DFT results

Al$_{6}$Re in #63, disorder due to antisite defects, LRO parameter 0.00, ordered = 1, random = 0; DFT (PBEsol) (remark: the perfect host distorts too; the lattice partly rebuilt itself on relaxing; a cell changed shape, which a film might not allow; not fully relaxed); minimum interatomic distance r$_{min}$ for Re-Re pairs 2.44 Å; smallest separation between any rhenium atom and its nearest aluminum neighbour 2.45 Å; minimum interatomic distance r$_{min}$ for Al-Al pairs 2.46 Å